Computed values

Crystal & Space group & Functional & Total magnetic moment per atom [μ_B/atom] \\
\hline
Cd₅SbTe₄ & I4̄m2 & r²SCAN+rVV10 & 0.0 \\
RbSrPt₂As₂ & P3̄m1 & DFT-r2SCAN & 0.0 \\
Nb₂Be₂Al & P4/mbm & DFT-r2SCAN & 0.0 \\
Li₂MgSnTe₄ & I4̄2m & r²SCAN+rVV10 & 0.0 \\
LiCa2Ta3O10 & I-4m2 & DFT-HSE06 & 0.0 \\
PtZnAl & F-43m & DFT-r2SCAN & 0.0 \\
Cu2SnS2 & P-3m1 & DFT-r2SCAN & 0.0 \\
Ag₂MnZrS₄ & Pm & r²SCAN+rVV10 & 0.0 \\
Nb4Mo3Pd & Im-3m & r²SCAN+rVV10 & 0.0 \\
Sr₂AsI & R3̄m & r²SCAN+rVV10 & 0.0 \\
lithium chloride (LiCl) & Pm3̄m & r²SCAN+rVV10 & 0.0 \\
InAl₄Sb₅ & Imm2 & r²SCAN+rVV10 & 0.0 \\
Cs₃SbTe₃ & R3m & r²SCAN+rVV10 & 0.0 \\
Na3Li4Be3Cl13 & P63 & DFT-PBEsol & 0.0 \\
zinc orthosilicate (Zn₂SiO₄) & I4̄2m & DFT-HSE06 & 0.0 \\
TcAlSi & I4mm & DFT-r2SCAN & 0.0 \\
CuTl2Se & P4/nmm & DFT-r2SCAN & 0.0 \\
Na₂Ca₂Br₃Cl₃ & P1 & DFT-r2SCAN & 0.0 \\
MoFe2B4 & Immm & DFT-r2SCAN & 0.0 \\
LiPdAgH₃ & P3m1 & DFT-r2SCAN & 0.0 \\
NaAl₅Ge & Amm2 & r²SCAN+rVV10 & 0.0 \\
Y₃Si₂C₂ & Cmmm & DFT-r2SCAN & 0.0 \\
KRuHgAs & P4/nmm & DFT-r2SCAN & 0.0 \\
lithium hexahydridoplatinate(IV) (Li₂PtH₆) & Fm3̄m & r²SCANh & 0.0 \\
Mo₂IrB₂ & P4/mbm & DFT-r2SCAN & 0.0 \\
MgAl₂SnAs₄ & I4̄ & DFT-r2SCAN & 0.0 \\
NiGeSe & P2₁3 & r²SCAN+rVV10 & 0.0 \\
cubic silver(I) molybdate & - & DFT-r2SCAN & 0.0 \\
TaPtGe & Pnma & DFT-r2SCAN & 0.0 \\
Y₂Zn₃Si & P6/mmm & r²SCAN+rVV10 & 0.0 \\
SrMgSn₂O₆ & P3̄1m & DFT-HSE06 & 0.0 \\
LiBa₂AuO₄ & P4/mmm & DFT-r2SCAN & 0.0 \\